Calculated properties

Compound  Space group  Case  Functional  Remark  Density of states at the Fermi level [states/(eV atom)]
Ru  P63/mmc, no. 194  Cl randomly substituted for Ru, c = 3.1/100 per lattice site  r2SCAN on PBEsol geometries  -  0.79
AuAl2  Fm-3m  free-standing 1.16 nm diameter [110] nanowire, 25 atoms per repeat, as Al16Au9  PBEsol on rescaled r2SCAN geometries  -  0.468
W  Im-3m  randomly placed Rh atoms on W sites, 3.0 per 100 lattice sites  r2SCAN on PBEsol geometries  -  0.52
Nb3Al  Pm-3n  free-standing 0.45 nm diameter [111] nanowire, 8 atoms per repeat, as Al2Nb6  PBEsol on rescaled r2SCAN geometries  partly reconstructed from the ideal cut; functionals differ widely on its moments  0.548
Al  Fm-3m, no. 225  Ru randomly substituted for Al, c = 5.8/100 per lattice site  LDA on PBEsol geometries  -  0.39
Al3 Cu2  P-3m1, no. 164  Al randomly substituted for Cu, 15% of Cu sites, equivalent to 6.0 per 100 total lattice sites  LDA on PBEsol geometries  a cell changed shape, which a film might not allow; it may no longer have this structure  0.30
RuAl  Pm-3m  randomly placed W atoms on Al sites, 11.8 per 100 lattice sites, or 24% of the Al sites  DFT-PBEsol  -  0.33
Al3Hf  I4/mmm  free-standing 1.16 nm thick (101) film, D022 structure, 13 atomic layers, both faces Al-terminated and cut 0.90 Å above the next Al layer  DFT-r2SCAN  partly reconstructed from the ideal cut  0.255